Calculated properties

## ordered InSe₀.₅S₀.₅ (No. 160), 2D sheet, 2 ML
PBE+D3(BJ) results
remark: doubtful
VBM depth below vacuum: 6.02 eV

## scandium oxide (Sc₂O₃) (No. 167), (0001) facet, 9.4-Å-thick slab
LDA results
VBM depth below vacuum: 8.40 eV

## hafnium ditelluride (HfTe₂) (No. 227), (001) facet, 8.4-Å-thick slab
PBEsol results
VBM depth below vacuum: 5.04 eV

## 1T-tin diselenide (No. 164), 2D sheet, 3 ML
LDA results
VBM depth below vacuum: 6.12 eV

## 2H-WSSe, 2D sheet, 2 ML
PBE+D3(BJ) results
remark: doubtful
VBM depth below vacuum: 4.29 eV

## Sn₃ZrS₈ (No. 10), 2D sheet, 1-layer slab
LDA results
VBM depth below vacuum: 6.60 eV

## PtSnTiSe₆ (No. 8), 2D sheet, 1-layer slab
LDA results
VBM depth below vacuum: 5.48 eV

## (110)-oriented chalcopyrite silver gallium sulfide surface (No. 122), 8.2-Å-thick slab
SCAN results
VBM depth below vacuum: 6.22 eV

## (112̄0)-oriented CdPb₄STe₄ surface (No. 160), 8.8-Å-thick slab
HSE06 results
VBM depth below vacuum: 5.17 eV

## gallium nitride (GaN), (101̄0) facet, 5.5-Å-thick slab
PBEsol+D3 results
VBM depth below vacuum: 5.99 eV
expt.: GaN (P63mc): ionisation energy 7.5 eV (p-type; sum of electron affinity and band gap)

## (101̄0)-oriented 2H-gallium phosphide surface, 13.3-Å-thick slab
PBE results
VBM depth below vacuum: 5.22 eV
expt.: GaP (F-43m): ionisation energy 6 eV (approximate)

## (010)-oriented Al₃As₂Sb surface (No. 44), 18.8-Å-thick slab
PW91 results
VBM depth below vacuum: 4.90 eV

## (100)-oriented SnTiSr₂O₆ surface (No. 87), 8.4-Å-thick slab
r2SCAN results
VBM depth below vacuum: 6.45 eV

## brookite TiO2 (Pbca), (010) surface, 13.8 Å film
PBEsol results
VBM depth below vacuum: 7.78 eV
expt.: TiO2 (phase not stated): ionisation energy 7.3 eV

## GaAl4Sb5 (Imm2), (100) surface, 4.4 Å film
r2SCAN results
VBM depth below vacuum: 5.28 eV

## (112̄0)-oriented WZ gallium arsenide surface, 6.0-Å-thick slab
PBEsol results
VBM depth below vacuum: 5.35 eV
expt.: GaAs (F-43m): ionisation energy 5.56 eV